First-principles data

LAK gives rhombohedral C3Ge2Si3Sn2 [R3m] a density of states within about 0.2 eV of the Fermi level of 0.142 states/eV per atom.